## trigonal Cl6Hf2Na in P-31m, trigonal
HSE06 results
V/N: 24.7 Å3/atom